[DD-PBE0 on HSE06 geometries] β-Si3N4 [No. 176], antimony-for-nitrogen substitution (SbN), charge +1, spin 1/2, on the N site with 3 Si at a mean 1.74 Å, about Cs symmetry, nucleus: N with 3 Si at 1.68 to 1.73 Å, 3.57 Å from the atom with the most spin (remark: this charge is never the stable one): ¹⁴N isotropic hyperfine coupling constant = 8.68 MHz, dipolar hyperfine coupling T of ¹⁴N (A∥ = A_iso + 2T) = 1.04 MHz, quadrupolar coupling constant C_Q for nitrogen-14 = -2.12 MHz, Voronoi atomic spin population ρ = 0.027 electrons